bare W(110), ordered monolayer of the sulfonic acid C8H18O3S (R-SO3H → RSO3* + ½ H2, R = octyl), 3.54 molecules per nm², 1 per cell by rev-vdW-DF2 (remark: this kind of calculation missed its lab check) → height of the monolayer's topmost atom above that of the uncoated surface, excluding hydrogen atoms 9.8 Å
pristine Co(0001), ordered monolayer of the carboxylic acid C7H6O2 (R-COOH → RCOO* + ½ H2, R = phenyl), 4.76 molecules per nm², 2 per cell by rev-vdW-DF2 (remark: this kind of calculation missed its lab check) → height of the monolayer's topmost atom above that of the uncoated surface, excluding hydrogen atoms 6.9 Å
pristine Ru(0001), ordered monolayer of the phosphonic acid C10H6F17O3P (R-PO(OH)2 → RPO3* + H2, R = 1H,1H,2H,2H-perfluorodecyl), 2.65 molecules per nm², 1 per cell by rev-vdW-DF2 (remark: this kind of calculation missed its lab check) → height of the monolayer's topmost atom above that of the uncoated surface, excluding hydrogen atoms 12.9 Å
pristine Cu(111), ordered monolayer of the phosphonic acid C4H11O3P (R-PO(OH)2 → RPO3H* + ½ H2, R = butyl), 5.21 molecules per nm², 2 per cell by rev-vdW-DF2 (remark: this kind of calculation missed its lab check) → height of the monolayer's topmost atom above that of the uncoated surface, excluding hydrogen atoms 7.7 Å